At the LAK on r2SCAN geometries level, an In atom (neighbours O at 2.08, 2.20, 2.25 and 2.30 Å; nearest metal Ga at 2.91 Å; 2.83 Å from the defect) with the most spin in its sphere at an O vacancy holding one H (charge 0; as H on metal; the missing O was bonded to 1 In, 1 Ga and 1 Zn; nearest metals Zn at 1.7 Å, Ga at 1.9 Å, In at 2.8 Å, Ga at 3.2 Å and Zn at 3.7 Å) in reduced-density amorphous InGaZnO$_4$ (ρ = 4.75 g cm⁻³) (remark: a learned potential made the glass; it may ionize in a larger cell; this form is never the stable one in HSE06) shows a s contribution to the local spin moment in the PAW sphere of 0.141 electrons, a spin-up minus spin-down p occupancy of the atom's PAW sphere of 0.061 electrons and a d contribution to the atomic spin moment inside the PAW sphere of 0.005 electrons.